crystal & functional & remark & thermochemical threshold energy at 0 K [eV] \\
\hline
gas-phase ion-pair formation e⁻ + HfCpMe → HfMe⁺ + Cp⁻ + e⁻ & r2SCAN-D4//ωB97X-D3(BJ) & not checked against measurements & 8.98 \\